* the reaction RuOF* → RuO* + F* on Ru(0001) precovered with 7.9 O per nm², 1.02 nm² cell: rev-vdW-DF2 (remark: the barrier may be too high, as the path starts above the reactants' lowest state) Ru-F distance in the transition state (breaking bond) 2.72 Å, magnitude of the transition state's imaginary frequency (rigid slab) 75 cm-1, net Bader charge on the adsorbate in the transition state -0.32 e, zero-point correction to the forward barrier -0.03 eV